{"compound": "NbMoS4", "system": "sheet", "method": "MACE-MPA-0 (machine-learned potential)", "energy of formation [eV/atom]": -0.94}
{"compound": "NiPd", "space_group": "Pm-3m", "method": "DFT-PBE", "remark": "without LO-TO splitting", "top optical phonon [cm-1]": 210}